Q: What does LDA give for BaSrZr₂O₆ (Amm2, #38) (-2.4% uniaxial deformation along [001])?
A: The effective mass of electrons is 0.46 mₑ.

Q: What does mBJ give for InVO₄ (Cmmm, #65)?
A: The effective mass of electrons is 1.17 mₑ.

Q: What does GGA-PBEsol give for ZrGeO₄ (I4̄m2, #119) (pressure: 6 GPa)?
A: The effective mass of electrons is 0.60 mₑ.

Task: estimate the LDA result for In₂AlP₂As (Imm2, #44) (constrained to the In₂GaP₂As lattice).
Answer: effective mass of electrons 0.08 mₑ